Calculated properties

[HSE] defect complex of N_O and H near the interface of amorphous SiO2 on amorphous InGaZnO4, distance from interface 1 into the amorphous InGaZnO4: 3.0 Å (remark: one site in one model; one charge is only metastable; the glass itself may hold the carrier; the passivant doesn't stay bonded at the defect; includes a wider rearrangement of the stack; an unsure charge correction; this method missed its lab check): transition level above valence band of amorphous InGaZnO4 (+6/+5) = 2.73 eV
[HSE] defect complex of Mg_Ga and H near the interface of amorphous HfO2 on amorphous InGaZnO4, distance from interface 1 into the amorphous InGaZnO4: 3.1 Å (remark: one site in one model; one charge is only metastable; the glass itself may hold the carrier; involves a charge at which the stack's own anions bond to each other; its depth differs with its charge; this method missed its lab check): transition level above valence band of amorphous InGaZnO4 (+2/+1) = 2.75 eV
[TASK] vacant O site near the boundary between non-crystalline Al2O3 and non-crystalline InGaZnO4, distance from interface 2 into the amorphous InGaZnO4: 2.5 Å (remark: one site in one model; the glass itself may hold the carrier; the defect moves or rebonds away from this site; a lower state of another sort isn't counted; a lower structure may be missing; the same calculation in HSE06 missed its lab check): transition level above valence band of amorphous InGaZnO4 (+2/0) = 2.32 eV